SevenNet-0 (machine-learned potential) gives Ba5As2OSe (space group P4/mmm) an average volume per atom of 35.9 Å^3/atom.